Simulation summary

| Formula | Space group | System | Method | Remark | ¹⁸¹Ta isotropic hyperfine constant a [MHz] |
|---|---|---|---|---|---|
| monoclinic hafnium(IV) oxide | P2_1/c, no. 14 | Ta_i, charge -2, spin 1/2, about C1 symmetry, nucleus: Ta with 5 O at 2.12 to 2.22 Å and 3 Hf at 2.56 to 2.84 Å, part of the defect and with the most spin | PBEsol on HSE06 geometries | transition-metal guests' couplings missed their lab check; this charge is never the stable one; much of the isotropic part may be the PAW potential's error; the PAW potential made test molecules' isotropic parts too large; the orbital term is left out, and may be large; the isotropic part lacks core polarization | 215 |